r2SCAN+rVV10 predicts that tetragonal LaNaSe$_4$ (P4/nbm) has a compression modulus of 39 GPa.
Meep, on r2SCAN with the gap of HSE06 predicts that tetragonal Cd$_2$MgTe$_4$Zn (I$\bar{4}$) (gap: HSE06, wavelength: 248, period: 100, width: 30, height: 250) has an optical transmission through the wire-grid polarizer (WGP) at 248 nm of 20 %.
HSE06 predicts that tetragonal O$_4$PtSn (I4$_1$md) has a magnetic moment per atom of 0.00 μB per atom.
r2SCAN gives monoclinic Ge$_2$Ni$_3$Zr (C2/m) a r²SCAN fraction of the positive part of CTE(300 K) compensated by modes with γ$_i$ < 0 of 1 %, a mean linear thermal expansion coefficient at 300 K within the full quasi-harmonic approximation (r2SCAN) of 11.0 ppm/°C and an absolute difference between the r2SCAN mean linear thermal expansion coefficient at 300 K and 21 × 10⁻⁶/K of 10.6 ppm/°C.
r2SCAN+rVV10 gives orthorhombic Bi$_2$Ge$_2$Zr$_5$ (Cmce) a current spin polarisation (positive for majority spin) of 0.00 %, a r.m.s. velocity on the Fermi surface of 2.25 10⁵ m/s, a ħω_p (minimum over directions) of 1.82 eV, a product of bulk resistivity and electron mean free path of 33.4 10⁻¹⁶ Ω m², a resistivity times electron mean free path along the axis where the product is smallest of 29.2 10⁻¹⁶ Ω m² and a resistivity–mean free path product along the least favorable axis of 39.2 10⁻¹⁶ Ω m².
HSE06 predicts that hexagonal Ba$_3$O$_9$SrTa$_2$ (P6$_3$/m) has a magnetic moment per atom of 0.00 μB per atom.
the Boltzmann equation for a metal (r2SCAN, scaled by Ziman's formula, with PBEsol's spin-orbit correction) gives orthorhombic As$_4$ThY$_3$ (Cmmm) a phonon-limited resistivity at 77 K from the Ziman formula (r2SCAN, including any spin-orbit correction) of 2.56 μΩ cm.
r2SCAN predicts that cubic BiNb$_3$ (Pm$\bar{3}$n) has a ΔE$_f$ of -0.05 eV/atom.
G₀W₀@r2SCAN predicts that tetragonal Al$_2$GeSe (I$\bar{4}$2d) has a hole Fermi-surface complexity factor from one-shot GW of 6.0, a G0W0 hole effective mass along the lightest direction of 0.65 mₑ, a maximum directional hole effective mass (G₀W₀) of 0.85 mₑ, an assured N$_v$*K* for holes from single-shot GW of 2.9 and an assured valence-band density of states effective mass in the G0W0 approximation of 1.92 mₑ.
r2SCANh predicts that monoclinic BiO$_4$Sc (P2/c) has an electronic dielectric constant of 4.90, a frequency of the lowest Γ-point optical mode of 120 1/cm and a frequency of the highest optical mode at the Γ point (LO–TO splitting included) of 718 1/cm.
r2SCANh predicts that rhombohedral B$_6$CaO$_{18}$SnSr$_6$ (R$\bar{3}$) (remark: without LO-TO splitting) has a highest phonon wavenumber at q = 0 (without LO–TO splitting) of 1364 1/cm.
Boltzmann equation in r2SCAN, with Mg's mass set to 127.6 gives MgMnTe2 (P-4m2) (temperature: 300, mass of: Mg, mass: 127.6) (remark: without scattering by spins) a phonon thermal conductivity along the b axis at T = 300 K from r²SCAN Boltzmann transport calculations with the mass of one atomic species modified of 7.06 W/(m K) and a c-axis lattice thermal conductivity at 300 K from the Boltzmann transport equation in r2SCAN with the atomic mass of one element altered of 7.20 W/(m K).